DFT results

Bi2Sb2Sc2Te9, ultrathin sheet by MS1 -> theoretical widest gap in the density of states around E_F 1.031 eV, theoretical gap between the highest occupied and lowest unoccupied levels 1.031 eV
BCaNPd (P4/nmm, no. 129) by DFT-HSE06 -> theoretical widest gap in the density of states around E_F 0.306 eV, theoretical gap between the highest occupied and lowest unoccupied levels 0.306 eV
ZrSnSe4, Y substituting for Zr in a sheet, 1 in 4 by DFT (LDA) -> theoretical widest gap in the density of states around E_F 0.447 eV, theoretical gap between the highest occupied and lowest unoccupied levels 0.000 eV
tetragonal tungstia (P4/ncc, no. 130) by DFT-HSE06 -> theoretical widest gap in the density of states around E_F 2.050 eV, theoretical gap between the highest occupied and lowest unoccupied levels 2.050 eV; vs measured: WO3 (monoclinic, P21/c): band gap = 2.8 eV